Computed values

formula	space group	system	functional	remark	result
orthorhombic NiCo<sub>3</sub>Mn<sub>4</sub>	Fmm2	-	hybrid DFT (HSE06)	-	N(E) within ~0.4 eV of E<sub>F</sub> 0.524 states/eV per atom
trigonal Ga<sub>3</sub>PSb<sub>2</sub>	P3m1	substitutional Ge impurity at the Ga site (next to 1 P and 3 Sb), with 8.33% germanium	DFT (LDA)	-	N(E) within ~0.4 eV of E<sub>F</sub> 0.181 states/eV per atom
NbWSi3C5	P3m1	P substituting for C (site 4 of 5), 1 in 20	rMS-RPBEl	-	N(E) within ~0.4 eV of E<sub>F</sub> 0.336 states/eV per atom
rhombohedral Sc<sub>8</sub>CAs<sub>3</sub>S<sub>3</sub>	R-3m	substitutional Si impurity at the As site, site fraction 1/6	DFT (PBEsol)	-	N(E) within ~0.4 eV of E<sub>F</sub> 0.516 states/eV per atom
rutile vanadium dioxide	-	-	WC	-	N(E) within ~0.4 eV of E<sub>F</sub> 0.563 states/eV per atom; spin polarization near the Fermi level 75.02 %; largest local magnetic moment (spin contribution) 0.987 Bohr magnetons
AlCu<sub>2</sub>Mn Heusler alloy	Fm-3m	substitutional Si impurity at the Al site, with 12.5% silicon	BEEF-vdW	-	N(E) within ~0.4 eV of E<sub>F</sub> 0.363 states/eV per atom; spin polarization near the Fermi level -14.83 %; total spin magnetic moment of the cell 28.61 Bohr magnetons; largest local magnetic moment (spin contribution) 3.531 Bohr magnetons
tetragonal Mn<sub>3</sub>GeC	I4/mcm	-	HSE12s	doubtful: the result may owe much to the strain of another method's geometry	N(E) within ~0.4 eV of E<sub>F</sub> 0.539 states/eV per atom; spin polarization near the Fermi level -31.12 %; largest local magnetic moment (spin contribution) 3.609 Bohr magnetons
triclinic Re<sub>3</sub>Ta<sub>3</sub>S<sub>11</sub>Cl	P1	middle dopant pair	HSE06+D3(BJ)	-	N(E) within ~0.4 eV of E<sub>F</sub> 0.149 states/eV per atom
Fe4RuSi7	Amm2	far pair	HLE17	-	N(E) within ~0.4 eV of E<sub>F</sub> 0.597 states/eV per atom
monoclinic Al<sub>7</sub>Fe<sub>5</sub>La	C2	-	DFT (r2SCAN)	-	N(E) within ~0.4 eV of E<sub>F</sub> 0.499 states/eV per atom; spin polarization near the Fermi level -27.86 %; largest local magnetic moment (spin contribution) 2.607 Bohr magnetons
tetragonal InLaO	P4/nmm	-	vdW-DF-C09	-	N(E) within ~0.4 eV of E<sub>F</sub> 0.434 states/eV per atom
monoclinic MoW<sub>3</sub>Ge<sub>2</sub>Si<sub>6</sub>	C2/m	neutral Ge vacancy defect, cell size N<sub>atoms</sub> = 36	DFT (PBEsol)	-	N(E) within ~0.4 eV of E<sub>F</sub> 0.303 states/eV per atom
Yb3PbO	Pm-3m	-	hybrid DFT (HSE06)	-	N(E) within ~0.4 eV of E<sub>F</sub> 0.043 states/eV per atom
tetragonal Pt<sub>2</sub>GdSi<sub>2</sub>	P4/nmm	substitutional Co impurity at the Pt site (5-fold site), with 25% cobalt	DFT (r2SCAN)	-	N(E) within ~0.4 eV of E<sub>F</sub> 0.500 states/eV per atom; spin polarization near the Fermi level -2.27 %; total spin magnetic moment of the cell 14.51 Bohr magnetons; largest local magnetic moment (spin contribution) 7.116 Bohr magnetons
orthorhombic Pt<sub>2</sub>MoSi<sub>3</sub>	Pmc2<sub>1</sub>	substitutional W impurity at the Mo site, site fraction 1/4	vdW-DF3-opt1	-	N(E) within ~0.4 eV of E<sub>F</sub> 0.211 states/eV per atom
trigonal Sn<sub>2</sub>Zr<sub>3</sub>HfN<sub>2</sub>	P3m1	substitutional Ti impurity at the Zr site (site 1 of 3), site fraction 1/12	hybrid DFT (HSE06)	doubtful	N(E) within ~0.4 eV of E<sub>F</sub> 0.410 states/eV per atom
Cu3Au-type InPt<sub>3</sub>	-	-	OFR2	-	N(E) within ~0.4 eV of E<sub>F</sub> 0.708 states/eV per atom
Mn4FeNi5	C2/m	neutral Mn vacancy (next to 2 Fe, 4 Mn and 8 Ni), 30-atom cell	HISS	-	N(E) within ~0.4 eV of E<sub>F</sub> 0.107 states/eV per atom; spin polarization near the Fermi level 96.23 %; total spin magnetic moment of the cell 69 Bohr magnetons; largest local magnetic moment (spin contribution) 4.111 Bohr magnetons
rhombohedral PtLa<sub>8</sub>As<sub>3</sub>Te<sub>4</sub>	R-3m	substitutional S impurity at the Te site (site 1 of 2), site fraction 1/8	DFT (r2SCAN)	-	N(E) within ~0.4 eV of E<sub>F</sub> 0.591 states/eV per atom
LaCuO3	R-3c	Y substituting for La, 1 in 8	DFT (PBEsol)	-	N(E) within ~0.4 eV of E<sub>F</sub> 0.265 states/eV per atom
trigonal Ir<sub>7</sub>Ru<sub>9</sub>	P3m1	-	vdW-DF-cx	-	N(E) within ~0.4 eV of E<sub>F</sub> 0.930 states/eV per atom
monoclinic Sn<sub>6</sub>GeSi<sub>5</sub>	Pm	substitutional Ga impurity at the Si site (site 3 of 5), site fraction 1/10	DFT (r2SCAN)	-	N(E) within ~0.4 eV of E<sub>F</sub> 0.157 states/eV per atom
tetragonal Ta<sub>2</sub>Sr<sub>3</sub>O<sub>7</sub>	I4/mmm	substitutional Nb impurity at the Ta site, site fraction 1/4	vdW-DF	-	N(E) within ~0.4 eV of E<sub>F</sub> 0.229 states/eV per atom
rhombohedral TaHfC<sub>2</sub>	R-3m	-	rSCAN	-	N(E) within ~0.4 eV of E<sub>F</sub> 0.257 states/eV per atom
Sc3ZnO	Pm-3m	-	r2SCAN+rVV10	-	N(E) within ~0.4 eV of E<sub>F</sub> 0.432 states/eV per atom
orthorhombic PdPtSi	Pnma	neutral antisite Pd on the Pt sublattice, cell size N<sub>atoms</sub> = 24	DFT (PBEsol)	-	N(E) within ~0.4 eV of E<sub>F</sub> 0.188 states/eV per atom
B2 RuV	Pm-3m	substitutional Mo impurity at the Ru site, site fraction 1/16	DFT (r2SCAN)	-	N(E) within ~0.4 eV of E<sub>F</sub> 1.306 states/eV per atom
rhombohedral Ag<sub>3</sub>SrSe<sub>3</sub>	R-3	neutral B in an interstitial position, cell size N<sub>atoms</sub> = 28	DFT (r2SCAN)	-	N(E) within ~0.4 eV of E<sub>F</sub> 0.307 states/eV per atom
FeSi2	P4/mmm	-	vdW-DF-cx	-	N(E) within ~0.4 eV of E<sub>F</sub> 0.413 states/eV per atom
Sc12TiIn3	P4/mmm	neutral O interstitial, 32-atom cell	DFT (PBEsol)	-	N(E) within ~0.4 eV of E<sub>F</sub> 1.317 states/eV per atom
tetragonal Ni<sub>8</sub>P	I4/mmm	substitutional Pt impurity at the Ni site (next to 11 Ni and 1 P), site fraction 1/24	DFT (r2SCAN)	-	N(E) within ~0.4 eV of E<sub>F</sub> 0.972 states/eV per atom; spin polarization near the Fermi level -52.48 %; total spin magnetic moment of the cell 11.92 Bohr magnetons; largest local magnetic moment (spin contribution) 0.649 Bohr magnetons
LaAg5	F-43m	neutral Ag-on-La antisite, 24-atom cell	r2SCAN+D4	-	N(E) within ~0.4 eV of E<sub>F</sub> 0.421 states/eV per atom